Mo3Zr (Pm-3n) by DFT-r2SCAN -> mass density 9.07 g/cm3, formation energy with respect to competing phases 354 meV/atom, crystal binding energy relative to isolated atoms 5.39 eV per atom, density of states at the Fermi energy 1.01 per eV per atom
ScB2C2 (Pbam) by DFT-r2SCAN -> bulk modulus B0 200 GPa
AuCsBr3 (Pm-3m) by DFT-r2SCAN -> mean atomic volume 31.6 Å3/atom
AlLiSi (P6_3mc) by DFT-r2SCAN -> net magnetization 0.00 μ_B/atom
CuAlS2 (P-4m2) by DFT-r2SCAN -> optical dielectric constant calculated with r2SCAN 5.96
MnVAs (P4/nmm) by DFT-r2SCAN -> calculated E_gap 0.00 eV
Cs5Au7As4 (P-3m1) by DFT-r2SCAN -> net magnetization 0.00 μ_B/atom
Fe4CuLiO8 (R3m) by DFT-r2SCAN -> mass density 4.97 g/cm3, formation energy with respect to competing phases 58 meV/atom, crystal binding energy relative to isolated atoms 4.87 eV per atom, density of states at the Fermi energy 0.25 per eV per atom